According to r2SCAN + Kubo-Greenwood on PBEsol geometries, random vacancies on the Si sublattice of RuSi [Pm-3m, No. 221] (mean over directions with stationary atoms, defect-to-lattice-site ratio 6.1:100, or 12% of the silicon positions) (remark: not checked against measurements; over 15% unsure, as the sampled cells differ) has a residual resistivity ρ<sub>0</sub> of 37.3 uOhm cm and a residual resistivity per unit defect concentration of 6.1 μΩ cm per % of sites.
At the PBEsol + Kubo-Greenwood level, randomly distributed substitutional B on Si sites in MoSi<sub>2</sub> [I4/mmm, No. 139] (mean over directions with stationary atoms, defect-to-lattice-site ratio 12.2:100, or 18% of the silicon positions) (remark: not checked against measurements; the host has few or slow carriers, so it may be off severalfold) shows a residual resistivity ρ<sub>0</sub> of 70.9 uOhm cm and a residual resistivity per unit defect concentration of 5.8 μΩ cm per % of sites.
According to PBEsol + Kubo-Greenwood, randomly distributed substitutional S on N sites in Ta<sub>2</sub>N [P-3m1, No. 164] (mean over directions with stationary atoms, defect-to-lattice-site ratio 12.1:100, or 36% of the nitrogen positions) (remark: not checked against measurements) has a residual resistivity ρ<sub>0</sub> of 68.2 uOhm cm and a residual resistivity per unit defect concentration of 5.6 μΩ cm per % of sites.
According to r2SCAN + Kubo-Greenwood on PBEsol geometries, random vacancies on the Al sublattice of RuAl [Pm-3m, No. 221] (mean over directions with stationary atoms, defect-to-lattice-site ratio 6.1:100, or 12% of the aluminum positions) (remark: not checked against measurements; run without spin, though such a defect may be magnetic) has a residual resistivity ρ<sub>0</sub> of 41.5 uOhm cm and a residual resistivity per unit defect concentration of 6.8 μΩ cm per % of sites.
According to LDA + Kubo-Greenwood on PBEsol geometries, N atoms dispersed at random in the lattice interstices of Cu [Fm-3m, No. 225] (defect-to-lattice-site ratio 2.9:100, frozen ions, orientationally averaged) (remark: not checked against measurements) has a residual resistivity ρ<sub>0</sub> of 26.3 uOhm cm and a residual resistivity per unit defect concentration of 9.1 μΩ cm per % of sites.
At the r2SCAN + Kubo-Greenwood on PBEsol geometries level, random vacancies on the Al sublattice of Ni<sub>2</sub>Al<sub>3</sub> [P-3m1, No. 164] (mean over directions with stationary atoms, defect-to-lattice-site ratio 6.0:100, or 10% of the aluminum positions) (remark: not checked against measurements) shows a residual resistivity ρ<sub>0</sub> of 56.4 uOhm cm and a residual resistivity per unit defect concentration of 9.4 μΩ cm per % of sites.
According to r2SCAN + Kubo-Greenwood on PBEsol geometries, randomly distributed substitutional Ru on Ta sites in TaC [Fm-3m, No. 225] (mean over directions with stationary atoms, defect-to-lattice-site ratio 2.9:100, or 6% of the tantalum positions) (remark: not checked against measurements) has a residual resistivity ρ<sub>0</sub> of 48.4 uOhm cm and a residual resistivity per unit defect concentration of 17 μΩ cm per % of sites.
According to LDA + Kubo-Greenwood on PBEsol geometries, randomly distributed substitutional Al on Rh sites in RhAl [Pm-3m, No. 221] (mean over directions with stationary atoms, defect-to-lattice-site ratio 6.1:100, or 12% of the rhodium positions) (remark: not checked against measurements) has a residual resistivity ρ<sub>0</sub> of 95.0 uOhm cm and a residual resistivity per unit defect concentration of 15 μΩ cm per % of sites.
According to PBEsol + Kubo-Greenwood, randomly distributed substitutional P on Rh sites in Rh [Fm-3m, No. 225] (defect-to-lattice-site ratio 12.0:100, frozen ions, orientationally averaged) (remark: not checked against measurements; many defects may have changed form on relaxing) has a residual resistivity ρ<sub>0</sub> of 54.2 uOhm cm and a residual resistivity per unit defect concentration of 4.5 μΩ cm per % of sites.
At the PBEsol + Kubo-Greenwood level, randomly distributed substitutional Ru on Al sites in Ru<sub>2</sub>Al<sub>3</sub> [I4/mmm, No. 139] (mean over directions with stationary atoms, defect-to-lattice-site ratio 3.0:100, or 5% of the aluminum positions) (remark: not checked against measurements; over 15% unsure, as the sampled cells differ; run without spin, though such a defect may be magnetic) shows a residual resistivity ρ<sub>0</sub> of 117 uOhm cm and a residual resistivity per unit defect concentration of 39 μΩ cm per % of sites.
According to r2SCAN + Kubo-Greenwood on PBEsol geometries, atomic site-swapping disorder in Al<sub>3</sub>Hf [I4/mmm, No. 139] (Al3Ti-type structure, Bragg-Williams order parameter 0.00, 1 for perfect order and 0 for a random alloy, static atoms, direction-averaged) (remark: not checked against measurements; a cell changed shape, which a film might not allow) has a residual resistivity ρ<sub>0</sub> of 121 uOhm cm.
According to PBEsol + Kubo-Greenwood, randomly distributed substitutional Cu on Al sites in IrAl [Pm-3m, No. 221] (mean over directions with stationary atoms, defect-to-lattice-site ratio 6.1:100, or 12% of the aluminum positions) (remark: not checked against measurements; the extrapolation to zero broadening is over 20% unsure; spin-orbit coupling, which is left out, would probably raise it) has a residual resistivity ρ<sub>0</sub> of 41.0 uOhm cm and a residual resistivity per unit defect concentration of 6.7 μΩ cm per % of sites.
According to PBEsol + Kubo-Greenwood, N atoms dispersed at random in the lattice interstices of CuAl<sub>2</sub> [I4/mcm, No. 140] (defect-to-lattice-site ratio 6.2:100, frozen ions, orientationally averaged) (remark: not checked against measurements) has a residual resistivity ρ<sub>0</sub> of 52.7 uOhm cm and a residual resistivity per unit defect concentration of 8.5 μΩ cm per % of sites.
At the PBEsol + Kubo-Greenwood level, randomly distributed substitutional Ta on Si sites in Ta<sub>2</sub>Si [I4/mcm, No. 140] (mean over directions with stationary atoms, defect-to-lattice-site ratio 6.2:100, or 19% of the silicon positions) (remark: not checked against measurements; spin-orbit coupling, which is left out, would probably raise it; many defects may have changed form on relaxing) shows a residual resistivity ρ<sub>0</sub> of 129 uOhm cm and a residual resistivity per unit defect concentration of 21 μΩ cm per % of sites.
At the PBEsol + Kubo-Greenwood level, randomly distributed substitutional Si on Mo sites in Mo [Im-3m, No. 229] (defect-to-lattice-site ratio 3.0:100, frozen ions, orientationally averaged) (remark: not checked against measurements) shows a residual resistivity ρ<sub>0</sub> of 19.5 uOhm cm and a residual resistivity per unit defect concentration of 6.5 μΩ cm per % of sites.
According to r2SCAN + Kubo-Greenwood on PBEsol geometries, H atoms dispersed at random in the lattice interstices of NiAl [Pm-3m, No. 221] (defect-to-lattice-site ratio 2.8:100, frozen ions, orientationally averaged) (remark: not checked against measurements) has a residual resistivity ρ<sub>0</sub> of 4.4 uOhm cm and a residual resistivity per unit defect concentration of 1.6 μΩ cm per % of sites.
At the r2SCAN + Kubo-Greenwood on PBEsol geometries level, Ir<sub>80</sub>P<sub>20</sub> (amorphous) (melt-quenched, frozen ions) (remark: this method missed its lab check on glasses; a learned potential made the glass) shows a residual resistivity of 140 uOhm cm.
According to r2SCAN + Kubo-Greenwood on PBEsol geometries, Ru<sub>30</sub>Al<sub>45</sub>O<sub>25</sub> (amorphous) (melt-quenched, frozen ions) (remark: this method missed its lab check on glasses; the true value may be far higher, owing to localization; its elements have begun to separate, so it may depend on the cell's size; a learned potential made the glass) has a residual resistivity of 435 uOhm cm.
At the PBEsol + Kubo-Greenwood level, randomly distributed substitutional Si on Hf sites in Hf<sub>2</sub>Si [I4/mcm, No. 140] (mean over directions with stationary atoms, defect-to-lattice-site ratio 6.2:100, or 9% of the hafnium positions) (remark: not checked against measurements) shows a residual resistivity ρ<sub>0</sub> of 104 uOhm cm and a residual resistivity per unit defect concentration of 17 μΩ cm per % of sites.
At the LDA + Kubo-Greenwood on PBEsol geometries level, randomly placed W vacancies in WSi2 [I4/mmm] (3.2 per 100 lattice sites, or 10% of the W sites, atoms at rest, averaged over directions) (remark: not checked against measurements; over 15% unsure, as the sampled cells differ; the extrapolation to zero broadening is over 20% unsure; the cells have too few levels near the Fermi level for a sure extrapolation; the true value may be far higher, owing to localization; the host has few or slow carriers, so it may be off severalfold) shows a residual resistivity ρ<sub>0</sub> of 358 uOhm cm and a residual resistivity per unit defect concentration of 110 μΩ cm per % of sites.
At the LDA + Kubo-Greenwood on PBEsol geometries level, atomic site-swapping disorder in TiSi<sub>2</sub> [Cmcm, No. 63] (S<sub>LRO</sub> = 0.50, versus 1 for the ordered crystal and 0 for random site occupancy, static ions, orientational average) (remark: not checked against measurements; the lattice partly rebuilt itself on relaxing; a cell changed shape, which a film might not allow) shows a residual resistivity ρ<sub>0</sub> of 153 uOhm cm.
According to LDA + Kubo-Greenwood on PBEsol geometries, atomic site-swapping disorder in PdAl [P2<sub>1</sub>3, No. 198] (S<sub>LRO</sub> = 0.00, versus 1 for the ordered crystal and 0 for random site occupancy, static ions, orientational average) (remark: not checked against measurements; the lattice partly rebuilt itself on relaxing; a cell changed shape, which a film might not allow) has a residual resistivity ρ<sub>0</sub> of 114 uOhm cm.
According to PBEsol + Kubo-Greenwood, antisite disorder in TaSi2 [P6222] (long-range order parameter 0.90, where 1 is ordered and 0 random, atoms at rest, averaged over directions) (remark: not checked against measurements) has a residual resistivity ρ<sub>0</sub> of 136 uOhm cm.
At the PBEsol + Kubo-Greenwood level, randomly distributed substitutional Ti on Al sites in Al<sub>3</sub>Ti [I4/mmm, No. 139] (D0₂₂-type, defect concentration 16% on the aluminum sublattice, 12.0 per 100 sites overall, no phonons, direction-averaged) (remark: not checked against measurements) shows a residual resistivity ρ<sub>0</sub> of 175 uOhm cm and a residual resistivity per unit defect concentration of 15 μΩ cm per % of sites.